First-principles data

crystal  space group  theory  Drude plasma energy ħΩ_p [eV]  Fermi-surface rms average of v$_F$ [×10⁵ m/s]  ρ$_0$ × λ [×10⁻¹⁶ Ω m²]  ω$_p$,min [eV]  max. plasma freq. [eV]  figure of merit ρλ along the optimal transport axis [×10⁻¹⁶ Ω m²]
InCo$_2$Y$_2$  Immm  DFT-r2SCAN  3.33  3.32  17.4  3.10  3.66  16.6
GaCoSc$_2$C  P4/mmm  DFT-r2SCAN  3.16  3.45  18.0  2.81  3.75  12.4
MnNi$_2$Si  P4/mmm  DFT-r2SCAN  3.35  3.38  16.7  2.22  4.88  8.53
Ti2Fe5AlB2  P4/mbm  DFT-r2SCAN  3.13  2.64  16.1  1.61  4.91  7.18
Mo$_2$Y$_2$Ge$_2$C  C2/m  DFT-r2SCAN  2.68  4.53  33.3  2.34  3.01  26.7